First-principles data

W_1 on clean AlN(10-10) by rev-vdW-DF2 (remark: the same calculation in r2SCAN+rVV10 missed its lab check on barriers; assumes that the spin changes freely along the path) -> hopping diffusion barrier along the second easiest direction 2.501 eV